According to PBEsol ΔSCF on r²SCAN geometries, interstitial Ir in zinc-blende GaAs (F-43m) (charge -1, atom: As with 4 Ga at 2.41 to 2.79 Å and 1 Ir at 2.48 Å, 2.5 Å from the defect) (remark: such values missed their lab check; one k-point can split like atoms by about 0.3 eV) has an As 3d core-level binding energy shift from the defect-free crystal of -0.40 eV.